Relaxed structures from a DFT study of interstitial N next to interstitial N in SiC (P63mc)

They can include metastable forms and reference structures, such as a clean host or a free molecule. Learned potentials proposed many of the starting structures, and made any amorphous part.

A periodic cell (C80N2Si80, charge -2), relaxed in r2SCAN:
162
Lattice="-6.1558 10.6621 0 7.6947 -2.6655 -10.0771 -12.3115 -5.3311 0" pbc="T T T"
Si -0.006 -5.327 -10.067
Si -4.621 -2.672 -10.069
Si -1.544 -2.671 -10.074
Si -6.166 0.001 -10.063
Si -3.076 -0.004 -10.069
Si 0.015 -0.008 -10.065
Si 3.094 -0.022 -10.05
Si 6.155 -0.01 -10.07
Si -7.712 2.682 -10.052
Si -4.618 2.67 -10.06
Si -1.525 2.66 -10.069
Si 4.619 2.653 -10.071
Si -3.07 5.328 -10.076
Si 3.063 5.327 -10.063
Si -3.096 -5.334 -10.043
C 4.513 -2.758 -8.351
C -10.669 2.57 -8.339
C -0.002 5.242 -8.292
C -3.109 -5.358 -8.165
C -6.154 -5.308 -8.218
C -7.695 -2.678 -8.184
C -4.618 -2.669 -8.184
C -1.548 -2.674 -8.188
C 1.528 -2.675 -8.186
C -9.231 -0.03 -8.176
C -6.162 -0.007 -8.178
C -3.08 -0.013 -8.186
C 0.008 -0.019 -8.183
C 3.113 -0.045 -8.172
C -1.54 2.638 -8.19
C 1.551 2.63 -8.194
C -7.684 2.667 -8.167
C -4.617 2.656 -8.177
C -6.159 5.328 -8.182
C -3.086 5.303 -8.186
Si -0.004 7.078 -7.718
Si -6.158 -3.578 -7.567
Si -3.089 -3.585 -7.557
Si -0.002 -3.555 -7.563
Si -7.704 -0.907 -7.555
Si -4.622 -0.9 -7.558
Si -1.536 -0.899 -7.561
Si 1.57 -0.894 -7.557
Si 3.088 1.727 -7.56
Si -9.242 1.762 -7.579
Si -6.161 1.776 -7.553
Si -3.078 1.762 -7.561
Si 0.006 1.759 -7.564
Si -4.619 4.437 -7.558
Si -1.529 4.421 -7.582
Si 1.526 4.415 -7.582
Si -7.722 4.452 -7.551
Si -3.07 7.093 -7.587
Si -4.754 -6.367 -7.456
Si 4.754 -1.041 -7.46
N -12.312 3.294 -6.778
N -12.335 1.196 -6.062
C -9.251 -3.526 -5.66
C -6.163 -3.518 -5.663
C -3.05 -3.494 -5.661
C -10.755 -0.959 -5.678
C -7.715 -0.868 -5.661
C -4.631 -0.884 -5.665
C -1.539 -0.875 -5.668
C 1.528 -0.88 -5.654
C -3.099 1.75 -5.67
C -9.271 1.815 -5.651
C -6.163 1.787 -5.659
C -0.004 1.763 -5.667
C -1.573 4.346 -5.677
C -4.599 4.455 -5.666
C -6.142 7.117 -5.666
C -3.035 7.136 -5.658
C -7.802 -6.054 -5.562
C -12.31 2.536 -5.554
C -7.675 4.466 -5.649
C -10.663 4.62 -5.563
Si -1.52 -2.641 -5.05
Si -0.011 5.159 -5.097
Si -3.044 5.34 -5.05
Si -9.296 -5.255 -4.996
Si -6.159 -5.277 -5.006
Si -4.619 -2.656 -5.048
Si -7.709 -2.649 -5.041
Si -9.27 0.017 -5.049
Si -6.17 0.006 -5.045
Si -3.091 -0.011 -5.047
Si -0.005 -0.001 -5.044
Si -1.563 2.615 -5.046
Si 1.541 2.649 -5.045
Si -7.701 2.683 -5.038
Si -4.616 2.673 -5.048
Si -6.134 5.339 -5.042
Si -9.165 5.425 -5
Si -4.601 8.005 -5.044
Si -13.972 2.885 -4.893
Si -10.648 2.89 -4.895
C -10.784 -2.651 -3.157
C -4.623 -2.665 -3.16
C -12.317 0.032 -3.2
C -9.244 0.01 -3.154
C -6.166 0.001 -3.161
C -3.085 -0.003 -3.165
C -0.003 0.005 -3.156
C -4.612 2.671 -3.167
C -1.543 2.662 -3.159
C -6.137 5.333 -3.154
C -3.069 5.335 -3.156
C -7.685 7.998 -3.17
C -4.61 8.001 -3.152
C -9.265 -5.302 -3.107
C -7.705 -2.656 -3.146
C -10.738 2.707 -3.051
C -7.689 2.675 -3.143
C -12.315 5.354 -3.113
C -9.203 5.359 -3.112
C -13.889 2.706 -3.048
Si -10.786 -4.415 -2.505
Si -7.708 -4.43 -2.497
Si -12.317 -1.764 -2.528
Si -9.245 -1.769 -2.515
Si -6.159 -1.775 -2.52
Si -3.077 -1.788 -2.544
Si -13.857 0.904 -2.519
Si -10.772 0.904 -2.523
Si -7.7 0.893 -2.52
Si -4.627 0.894 -2.54
Si -1.543 0.887 -2.524
Si -15.423 3.586 -2.462
Si -12.313 3.58 -2.477
Si -9.2 3.582 -2.467
Si -6.142 3.554 -2.516
Si -3.076 3.554 -2.522
Si -10.762 6.228 -2.503
Si -7.67 6.223 -2.515
Si -4.605 6.224 -2.518
Si -6.154 8.882 -2.538
C -4.635 0.892 -0.671
C -9.233 8.852 -0.674
C -6.155 8.859 -0.668
C -10.769 -4.419 -0.642
C -12.316 -1.771 -0.637
C -9.242 -1.778 -0.62
C -6.155 -1.781 -0.624
C -13.85 0.888 -0.62
C -10.78 0.885 -0.625
C -7.699 0.883 -0.625
C -1.541 0.877 -0.647
C -6.141 3.54 -0.624
C -3.078 3.547 -0.633
C -15.409 3.568 -0.582
C -12.314 3.56 -0.593
C -9.217 3.552 -0.591
C -13.854 6.223 -0.605
C -10.767 6.213 -0.61
C -7.677 6.188 -0.647
C -4.608 6.215 -0.623
Si -3.109 -0.025 -0.069
Si 0.026 -0.021 -0.056
Si -6.151 -0.001 0
Si -6.145 5.312 0.001
Si -7.692 7.958 -0.049
